Simulation summary

Formula  Case  Theory  Remark  ¹¹⁵In hyperfine tensor average (A<sub>xx</sub> + A<sub>yy</sub> + A<sub>zz</sub>)/3 [MHz]  A<sub>min</sub>(¹¹⁵In) (hyperfine principal value of smallest magnitude) [MHz]  ¹¹⁵In A-tensor principal value (middle by absolute value) [MHz]  ¹¹⁵In HFCC (largest-magnitude principal component) [MHz]
a-InGaZnO<sub>4</sub> cooled at a rate of 3 × 10¹² K/s  In atom (neighbours O at 2.08, 2.11, 2.17, 2.18, 2.33 and 2.51 Å; nearest metal Ga at 3.18 Å; 3.87 Å from the defect) at interstitial H (charge 0; as H on metal; nearest metals Zn at 1.7 Å, Zn at 1.8 Å, Ga at 2.9 Å, Zn at 3.4 Å and Zn at 3.5 Å)  LAK on r²SCAN geometries  a learned potential made the glass; the isotropic part lacks core polarization; this form is never the stable one in HSE06  -94.0  -93.1  -94.0  -94.9